First-principles data

NbAs [I41md], Cd substituting for As, 1 in 18 by SevenNet-0+D3(BJ) (machine-learned potential) -> substitution energy 2.53 eV
sodium rhodium fluoride NaRhF₆ [Fm3̄m] by GGA-PBEsol (remark: without LO-TO splitting) -> top optical phonon 646 cm⁻¹